At the r²SCAN+rVV10 level, AsCoMg (Pnma, No. 62) (remark: doubtful: it includes the strain energy of another functional's geometry) shows a formation energy of -0.36 eV/atom.

At the rVV10 level, an atomically thin sheet of Ta3Te2 (I4/mmm, No. 139) (1-layer-thick film) shows a formation energy of -0.07 eV/atom.

At the mBEEF level, HfN4Ti5V2 (Pm, No. 6) (remark: doubtful: it includes the strain energy of another functional's geometry) shows a formation energy of -1.24 eV/atom.

At the DFT-LDA level, CdPb2S5Sn2 (R-3m, No. 166) (remark: doubtful: it includes the strain energy of another functional's geometry) shows a formation energy of -0.53 eV/atom.